formula, system, method, result
CH₂CH + O → C₂H₂ + OH reaction with all species adsorbed on Ir(111), -, rev-vdW-DF2, C-H distance in the transition state (breaking bond) 1.30 Å; H-O distance in the transition state (forming bond) 1.33 Å; magnitude of the transition state's imaginary frequency (rigid slab) 1220 cm-1; net Bader charge on the adsorbate in the transition state -0.76 e; zero-point correction to the forward barrier -0.15 eV
the reaction CCHCCH2O* → CCHCCHO* + H* on Ru(10-11), -, rev-vdW-DF2, C-H distance in the transition state (breaking bond) 1.46 Å; magnitude of the transition state's imaginary frequency (rigid slab) 706 cm-1; net Bader charge on the adsorbate in the transition state -1.24 e; zero-point correction to the forward barrier -0.17 eV
surface reaction CH₃CH₂CH₂CH₃_ads → CH₃CH₂CH₂CH₂_ads + H_ads on single-crystal Rh(111), -, rev-vdW-DF2, C-H distance in the transition state (breaking bond) 1.56 Å; magnitude of the transition state's imaginary frequency (rigid slab) 912 cm-1; net Bader charge on the adsorbate in the transition state 0.01 e; zero-point correction to the forward barrier -0.14 eV
the reaction Mo(C6H6)2* → Mo(cyclo[CCHCHCHCHCH])(C6H6)* + H* on Mo(110) precovered with 1.7 C6H6 per nm², 1.75 nm² cell, rev-vdW-DF2, C-H distance in the transition state (breaking bond) 1.63 Å; magnitude of the transition state's imaginary frequency (rigid slab) 1018 cm-1; net Bader charge on the adsorbate in the transition state -1.16 e; zero-point correction to the forward barrier -0.17 eV